Task: estimate the SevenNet-0 (machine-learned potential) result for tetragonal PbSrGe2O6 (space group P4/mmm) (+1.5% uniaxial deformation along [001]).
Answer: energy relative to the unstrained structure 1.397 meV per atom and σ_uniaxial (tensile > 0) 2.526 GPa